Calculated properties

Task: estimate the derived from HSE06 under pressure (with r²SCAN+rVV10's cells and pressures) result for Rb2LiRhBr6 (P-3m1).
Answer: abs(∂Eg/∂ln V) (HSE06) 1.70 eV

Q: What does derived from HSE06 under pressure (with r²SCAN's cells and pressures) give for K2CdSn (Cmcm)?
A: The abs(∂Eg/∂ln V) (HSE06) is 0.75 eV.

Task: estimate the derived from HSE06 under pressure (with r²SCAN's cells and pressures) result for K2HgSn (Cmcm).
Answer: abs(∂Eg/∂ln V) (HSE06) 0.85 eV

Task: estimate the derived from HSE06 under pressure (with r²SCAN's cells and pressures) result for K3Au3Sb2 (R-3m).
Answer: abs(∂Eg/∂ln V) (HSE06) 2.06 eV